DFT results

Compound & Space group & Case & Theory & Remark & Result \\
\hline
Ge–Sn bond cleavage in GeH3-SnH3 (a cluster model of GeSn) by OH⁻ in aqueous solution & - & 3 further explicit waters, etchant at 1 mol/L, direct path with no adduct & B3LYP-D4/C-PCM & this method missed its lab check & increase in Gibbs energy at 25 °C across the pair of points setting the barrier in ωB97M-V 105.2 kJ mol⁻¹ \\
process SiH3(NC4H8)(g) + e⁻ → SiH3(g) + NC4H8⁺(g, rearranged) + 2e⁻ & - & ligand: pyrrolidino & PBE0-D3(BJ)//ωB97X-D3(BJ) & not checked against measurements & thermochemical threshold Eth(0 K) 8.85 eV \\
reaction cyclo[CCCHCHCH]* → CCHCHCHC* on Si-terminated ZrSi2(021) (axes c < a < b) & - & - & harmonic transition-state theory on rev-vdW-DF2 & this method missed its lab check on barriers; the saddle has no imaginary mode on a rigid slab & log10 of the forward rate constant in s⁻¹ at 200 °C 1.3; log10 of the forward rate constant in s⁻¹ at 300 °C 3.4; log10 of the forward rate constant in s⁻¹ at 400 °C 4.8; log10 of the reverse rate constant in s⁻¹ at 300 °C 10.2 \\
cubic Co1 Si2 & Fm-3m & fluorite-type structure, in shear on (001) along [110], other stresses relaxed & r2SCAN & the structure may change to another form before the highest stress; past the first instability in r2SCAN & Cauchy shear stress at 14.9% shear strain 10.8 GPa; Cauchy shear stress at 15.8% shear strain 10.8 GPa; Cauchy shear stress at 17.5% shear strain 12.5 GPa; Cauchy shear stress at 21% shear strain 16.5 GPa; Cauchy shear stress at 24.5% shear strain 20.5 GPa; Cauchy shear stress at 28% shear strain 23.9 GPa \\
zinc blende GaAs & - & gallium-site barium, charge -1, Ba relaxed off the site & HSE06 & its small supercell probably lowers the symmetry; from a small supercell, whose images affect the defect strongly; rough, as an atom is too loosely held to be harmonic & smallest eigenvalue of the on-site force-constant matrix of Ba 4.5 eV/Å²; on-site force constant of Ba along the intermediate principal axis 4.6 eV/Å²; on-site spring constant k_max of barium in the direction of greatest stiffness 10.8 eV/Å² \\
Ti at the (11-22)[1-100] symmetric tilt grain boundary in hcp Ru & - & one solute atom per 0.95 nm² & RPBE & the same calculation in r2SCAN missed its lab check & segregation energy at the most stable site, relative to a substitutional site in bulk Ru (negative = favorable segregation) -0.28 eV \\
isolated neutral In–Bi atom pair & - & lowest electronic state found, classical scattering by the repulsive part of the potential, by centre-of-mass energy & scalar-relativistic Hartree-Fock & not checked against measurements & σMT(E = 100 eV) 5.97 Å²; σMT(E = 300 eV) 3.96 Å²; σMT(E = 1000 eV) 2.31 Å²; σMT(E = 3000 eV) 1.29 Å² \\
surface reaction HCl(ads) → Cl(ads) + H(ads) on Al-terminated Al3Ti(110) & - & - & r2SCAN+rVV10//rev-vdW-DF2 & not checked against measurements & ΔE of reaction with adsorbates at infinite separation -1.41 eV \\
OH-terminated amorphous SiO2 (4.1 OH nm⁻²) & - & SiH3(NSi2H6) adsorbed, 1.45 nm² cell & transition-state theory on r2SCAN+rVV10 & not checked against measurements; one patch of a glass that a learned potential made; the slab has a lower form & Arrhenius Ea for molecular desorption at 250 °C 0.57 eV; log10 of the prefactor of molecular desorption in s⁻¹ at 250 °C 17.4; log10 of the molecular desorption rate constant in s⁻¹ at 150 °C 10.5; log10 of the molecular desorption rate constant in s⁻¹ at 250 °C 11.8; log10 of the molecular desorption rate constant in s⁻¹ at 350 °C 12.7 \\
β-ZrF4(100) slab with one ZrF4 unit added & - & added Zr atom (originally bonded to 6 F) carrying 1 Me2amd (the surface has 1 F fewer; Me2amd = N,N'-dimethylacetamidinate), 1.54 nm² cell & r2SCAN+rVV10 & - & atoms-in-molecules (AIM) Bader charge of Zr 2.75 e; total ligand charge from Bader analysis -0.42 e; outward atomic displacement of Zr 0.11 Å; shortest Zr-surface bond distance, d_min 2.13 Å; number of surface bonds retained by the Zr atom 4 \\
cubic Ir & Fm-3m & free-standing 2.32 nm thick (110) film, 17 atomic layers & PBEsol on rescaled r2SCAN geometries & this method missed its lab check on elements' work functions & work function Φ 5.01 eV \\
Ge dangling bond (backed by two Ge and one Si) with added H near the interface of SiO2 on relaxed Si0.25Ge0.75(001) & - & 0.5 Å into the Si0.25Ge0.75 from interface 2 & HISS & one site in one model; a lower structure may be missing; the same calculation in HSE06 missed its lab check & ΔE(passivation) with H2 molecules as the source or sink of atoms, for εF at midgap in Si0.25Ge0.75 (negative values exothermic) -1.00 eV \\